First-principles data

amorphous Ga-Zn-O with Ga:Zn = 2:1, Ga atom (bonded to 5 O; 3.28 Å from the defect) at an O vacancy holding two H (charge 0; as two H on metals; the missing O was bonded to 3 Ga; nearest metals Ga at 1.9 Å, Ga at 2.0 Å, Ga at 2.4 Å, Ga at 3.3 Å and Ga at 3.4 Å) by r2SCAN (remark: not checked against measurements; a learned potential made the glass; with the core hole its sign may differ) → initial-state ΔBE(Ga 1s) vs. the Ga mean in the defect-free film 0.02 eV, initial-state contribution to the Ga 1s binding energy shift, referenced to the same atom with no defect present -0.02 eV
bare wurtzite ZnO(10-10), C atom (in C2H6N; bonded to 3 H and N; C-N 1.45 Å) of the adsorbed product of the step Hf(NMe2)4 → Hf(NMe2)3* + NMe2*, coverage 0.75 per nm² by r2SCAN ΔSCF on r2SCAN+rVV10 geometries (remark: its lab check passed, but had no case like this; the product may have lower forms) → C 1s XPS peak position on a binding-energy scale zeroed at the adsorbate-free surface's vacuum level and calibrated with one measured line 289.87 eV
fluorite calcium difluoride, lithium replacing calcium, atoms exchanged with reservoirs of the pure elements by rev-vdW-DF2 with HSE06 band edges (remark: not checked against measurements) → E_form (E_F at midgap) 4.22 eV, equilibrium charge state for a mid-gap Fermi level -1 e
atomic H adsorbate/TiN(100) (mixed N/Ti termination) by rev-vdW-DF2 → q_Bader(ads) -0.50 e, ΔΦ (after minus before adsorption) at one adsorbate per 1.07 nm² 0.52 eV, ω_max of the adsorbate (harmonic) 1466 cm^-1
additional tungsten atom in the amorphous TiSi matrix, relaxed from the largest voids, site-averaged by r2SCAN (remark: this method missed its lab check; a learned potential made the glass; single hops understate the barrier to diffusion) → lowest single-hop migration barrier 1.71 eV, dissolution energy at the saddle point of the lowest-barrier hop, relative to bulk W 2.11 eV
an isolated pair of neutral S and Nb atoms, lowest electronic state found, relative to the separate atoms by scalar-relativistic r2SCAN (remark: not checked against measurements) → interaction energy at a separation of 0.2 Å 11819.4 eV, interaction energy at a separation of 0.25 Å 7232.6 eV, interaction energy at a separation of 0.3 Å 4736.6 eV, interaction energy at a separation of 0.35 Å 3291.1 eV, interaction energy at a separation of 0.4 Å 2362.0 eV, interaction energy at a separation of 0.45 Å 1686.0 eV
bimolecular gas-phase O-transfer step from PtCl2(CO) + N2O to PtOCl2(CO) + N2 by transition-state theory with Eckart tunneling on PW6B95-D3(BJ)//ωB97X-D3(BJ) (remark: the same calculation in ωB97M-V missed its lab check on rates; needs a change of spin, so may be far slower; strong spin-orbit coupling is left out) → log10 of the high-pressure-limit rate constant (cm³ molecule⁻¹ s⁻¹) for the singlet pathway at 100 °C -29.1, log10 of the high-pressure-limit rate constant (cm³ molecule⁻¹ s⁻¹) for the singlet pathway at 200 °C -25.7, log10 of the high-pressure-limit rate constant (cm³ molecule⁻¹ s⁻¹) for the singlet pathway at 300 °C -23.4, log10 of the high-pressure-limit rate constant (cm³ molecule⁻¹ s⁻¹) for the singlet pathway at 400 °C -21.7
the reaction AlHCl2* → AlHCl* + Cl* on Co(0001) by optB88-vdW//rev-vdW-DF2 (remark: this method puts whole depositions too far uphill; a bond is so stretched that an adsorbate may be little more than its pieces) → reaction energy with each species adsorbed separately -0.04 eV
the gas-phase dissociation SiMe3(NC4H8) → SiMe3 + NC4H8, ligand: pyrrolidino by ωB97M-V//ωB97X-D3(BJ) (remark: not checked against measurements) → energy required to break the bond at T = 0 K 4.12 eV
the reaction Al(CH3CH(CH2)CH3)2(Me-amd)* → Al(CH3CH(CH2)CH3)2* + Me-amd* on Al-terminated RuAl(100), Me-amd: N,N'-dimethylacetamidinate by harmonic transition-state theory on RPBE//rev-vdW-DF2 (remark: no saddle was found on the path) → common logarithm of the rate constant of the back reaction in s⁻¹ per site, at 300 °C and unit coverages 6.8, log10 of the reaction probability per gas-surface collision at 300 °C -11.1
W(110) surface carrying 10.6 adsorbed oxygen atoms per nm², with no termination before adsorption, A = 0.85 nm² per surface cell by r2SCAN+rVV10 (remark: from a provisional projection) → ⟨ICOHP⟩ of O–W bonds, added O bound to 3 W -4.13 eV, ICOBI bond index of the O–W bonds, averaged over added O with W coordination number 3 0.51
(0001)-oriented α-Al2O3 with a bare surface, band of the symmetric C-H stretch of CH3 bonded to Si (3 modes per cell) at the reacting site after the step SiMe3(NMe2) → SiMe3* + NMe2*, A_cell = 1.4 nm² by PBEsol (remark: such values missed their lab check in r2SCAN+rVV10; the product may have lower forms) → intensity-weighted band centre (harmonic) 2949 cm^-1
wurtzite cadmium(II) selenide, carbon replacing cadmium, atoms exchanged with reservoirs of the pure elements by r2SCAN+rVV10 with HSE06 band edges (remark: not checked against measurements) → E_form (E_F at midgap) 6.23 eV, equilibrium charge state for a mid-gap Fermi level 2 e
MoO2I2 + SiH2Cl2 → MoO2ClI + SiH2ClI ligand-exchange transition state in the gas phase, on the singlet surface by ωB97X-D3(BJ) → r(Si–I) for the bond being formed 2.72 Å, Mayer bond order (MBO) of the Si–I bond being formed 0.62
interstitial H in a-InGaZnO4 at a reduced density of 5.24 g/cm³, charge state -1, H bonded to In (1.83 Å) and Zn (2.01 Å), closest O 2.55 Å away from H by r2SCAN (remark: a learned potential made the glass; this method's wavenumbers just missed their lab check) → frequency of the highest harmonic H mode 1409 cm^-1, net Bader charge of H -0.45 e
germanium (100)-(2×1) with a single chlorine on each dimer atom, etch step Cl2(g) → Cl (held as an anion, near the surface but with no covalent bond to it) + Cl (on the site's own Ge and its neighbour Ge), with the surface's Ge-Ge parted (the first reaction of Cl2 near the Ge-Ge back bond of (*Ge)2(*GeCl)GeCl), A = 1.28 nm² per surface cell by HSE06-D3(BJ)//r2SCAN+rVV10 (remark: r2SCAN+rVV10 missed its lab check on barriers; another bond may react more easily; the saddle covers only part of the step) → activation barrier relative to the adsorbed state 0.57 eV, E_TS − E_separated reactants 0.37 eV, E_a,rev 0.29 eV, overall barrier (largest rise from any state to a later one) 0.57 eV
bare Cu(111), reaction AlMe3 → C3H8Al* + H* (by C-H scission; AlMe3 = trimethylaluminium), 0.88 nm² cell by optB88-vdW//r2SCAN+rVV10 (remark: not checked against measurements) → energy change of reaction from isolated reactants to adsorbed products -0.37 eV
Pca2₁ HfO2 with 6.25% Ce on the cation sites, (111) film with ε_xx = ε_yy = +2% in the film plane, one Hf30Ce2O64 SQS supercell, homogeneous reversal via space group Pbcm, O atoms traversing the cation planes by LDA (remark: not checked against measurements) → transition-state energy for polarization switching, relative to the initial polar state 176.4 meV per formula unit, total energy change on polarization reversal with the dopant configuration frozen -6.5 meV per formula unit, spontaneous polarization P_s (half the switched charge along c) 71.9 μC/cm²
amorphous SiO2 with 4.1 Si-CH3 per nm², reaction MoCl5 → MoCl4(CH3)* + Cl* (in which the surface's Si-C bond parts, with what it took from the surface in brackets), 1.45 nm² cell by HSE06-D3(BJ)//r2SCAN+rVV10 with a CCSD(T) cluster correction (remark: r2SCAN+rVV10 missed its lab check on barriers; may include the release of crowding strain; one patch of a glass that a learned potential made; the slab may have a lower form) → energy of the transition state with respect to the separated reactants 1.45 eV
aluminium nitride, nickel replacing aluminum, overall spin moment 2 μB when the defect charge is -1, 1 μB when it is -2 by DD-r2SCAN (remark: such values missed their lab check) → full width at half maximum of the emission band at 0 K for hole capture at charge -2 0.53 eV
an extra Al atom in amorphous HfO2, Fermi level at mid-gap by HSE06 on r2SCAN geometries (remark: not checked against measurements; a learned potential made the glass) → energetically favored charge state 3 e
gas-phase dissociative ionization e⁻ + SnMe3Br → SnMe3⁺ + Br + 2 e⁻ by B2GP-PLYP-D3(BJ)//ωB97X-D3(BJ) (remark: not checked against measurements) → 0 K thermochemical threshold energy 10.01 eV
Si(110)-H surface (one H on each top Si atom) at an adsorbed HCl coverage of 1.6 per nm², reaction HCl(g) → HCl(surface, split or whole), A = 1.25 nm² per surface cell by RPBE//r2SCAN+rVV10 (remark: r2SCAN+rVV10 missed its lab check on metals; a rebuilt layer, which a real surface needn't reach) → integral reaction energy at this coverage, averaged from zero coverage -0.28 eV, mean differential reaction energy over the coverage step from 0.8 per nm² to this coverage -0.54 eV
β-Si3N4(0001) slab carrying 6.0 OH and 6.0 NH surface groups per nm², (cyclopentadienyl)trimethoxohafnium adsorbed, at a gas pressure of 10 Pa, in a 1.50 nm² simulation cell by transition-state theory on ωB97M-V//r2SCAN+rVV10 (remark: not checked against measurements; the slab has a lower form) → log10 θ_mol,eq (fractional, non-reactive) at 250 °C -5.8